Simulation summary

orthorhombic Th₄TiN₅ in Immm | DFT (r2SCAN) | electron mean free path–resistivity product λρ_0 18.5 10⁻¹⁶ Ω m² | best-axis resistivity scaling figure of merit ρ0 × λ 14.4 10⁻¹⁶ Ω m² | ρλ along the worst axis 31.5 10⁻¹⁶ Ω m² | spin polarization of the current (negative for minority spin) 0.00 %
trigonal Cr₃SnC₆SbTe₂ in P3m1 | DFT (r2SCAN) | electron mean free path–resistivity product λρ_0 31.6 10⁻¹⁶ Ω m² | best-axis resistivity scaling figure of merit ρ0 × λ 21.0 10⁻¹⁶ Ω m² | spin polarization of the current (negative for minority spin) 0.00 %
rhombohedral Sn₄SbTe₂ in R3̄m | DFT (r2SCAN) | electron mean free path–resistivity product λρ_0 75.8 10⁻¹⁶ Ω m² | best-axis resistivity scaling figure of merit ρ0 × λ 59.6 10⁻¹⁶ Ω m² | ρλ along the worst axis 166.0 10⁻¹⁶ Ω m² | spin polarization of the current (negative for minority spin) 0.00 %